First-principles data

With r2SCAN, we obtain for the (011) surface of Lu2Pt (Pnma) an E_surf of 1.34 J m⁻².

With r2SCAN, we obtain for a (11-20)-oriented surface of iron gallium silicide (Fe3GaSi2) (P-3m1) (nonmagnetic calculation) an E_surf of 2.09 J m⁻².

With r2SCAN, we obtain for Cu3Au-type Pt3Pb(110) surface an E_surf of 1.14 J m⁻².

Calculations on BaPb2(SO4)3(011) surface (P1) with r2SCAN yield an E_surf of 0.32 J m⁻².

Calculations on Sr2CuGaO3S(001) surface (P4/nmm) with r2SCAN yield an E_surf of 0.77 J m⁻².

With r2SCAN, we obtain for the (010) surface of HgZn2Te3 (Cc) an E_surf of 0.23 J m⁻².

Calculations on the (11-21) surface of PtAs (P63/mmc) with r2SCAN yield an E_surf of 0.60 J m⁻².

With r2SCAN, we obtain for the (21-30) surface of Ti6Sn2N (P-3m1) an E_surf of 1.76 J m⁻².

With r2SCAN+rVV10, we obtain for a (211)-oriented surface of bismuth copper oxide (BiCu2O4) (I4_1/a) (remark: may be polar) an E_surf of 1.07 J m⁻².

With r2SCAN, we obtain for a (201)-oriented surface of calcium thorium manganese germanide (CaThMn4Ge4) (Cmmm) an E_surf of 1.18 J m⁻².

With r2SCAN, we obtain for intermetallic Ta4Nb2W3(109) surface (I4/mmm) an E_surf of 2.80 J m⁻².

Calculations on intermetallic Ba3Sn5(221) surface (Cmcm) with PBEsol yield an E_surf of 0.53 J m⁻².

Calculations on intermetallic Nb7Rh6(11-26) surface (R-3m) with r2SCAN yield an E_surf of 2.44 J m⁻².

Calculations on a (101)-oriented surface of barium thorium oxide (Ba2ThO4) (Pbam) with r2SCAN yield an E_surf of 0.78 J m⁻².

With r2SCAN+D4, we obtain for VSe2I2(001) surface (C2/m) an E_surf of 0.09 J m⁻².

Calculations on RaNbO2N(112) surface (P4/mmm) with r2SCAN+rVV10 (remark: perhaps lowered by a distortion) yield an E_surf of 1.06 J m⁻².

Calculations on intermetallic Zr2MnFe3(21-31) surface (R-3m) with r2SCAN yield an E_surf of 2.43 J m⁻².

Calculations on Ag8Hg3FeGe4O16(110) surface (Imm2) with r2SCAN yield an E_surf of 0.61 J m⁻².

Calculations on Zn15PbGe16As8P24(110) surface (P1) with r2SCAN (remark: may be polar) yield an E_surf of 0.77 J m⁻².

With r2SCAN, we obtain for γ-indium(III) selenide(11-20) surface an E_surf of 0.37 J m⁻².

With r2SCAN+rVV10, we obtain for the (01-12) surface of ErBiO3 (R3c) an E_surf of 0.93 J m⁻².

Calculations on a (001)-oriented surface of calcium platinum mercury phosphide (Ca2Pt7HgP3) (I-4m2) with r2SCAN yield an E_surf of 1.08 J m⁻².

With r2SCAN, we obtain for a (130)-oriented surface of vanadium gallium oxide (V3GaO) (Cmcm) an E_surf of 1.45 J m⁻².

Calculations on the (001) surface of SrPt4P6 (C2/c) with r2SCAN (remark: may be polar) yield an E_surf of 1.42 J m⁻².